compound & symmetry & method & result \\
\hline
titanium ruthenium osmium silicide TiRuOsSi & F-43m, cubic & r²SCAN & average QTAIM atomic volume of Ti 8.2 Å³; average QTAIM atomic volume of Ru 15.8 Å³; average QTAIM atomic volume of Os 18.6 Å³; average QTAIM atomic volume of Si 10.9 Å³ \\
CaMg3In9 & C2/m & r²SCAN & average QTAIM atomic volume of Ca 17.9 Å³; average QTAIM atomic volume of Mg 7.8 Å³; average QTAIM atomic volume of In 32.1 Å³ \\